r2SCAN gives Rb<sub>2</sub>PtC<sub>2</sub> (space group P-3m1) a formation energy of -0.21 eV atom⁻¹.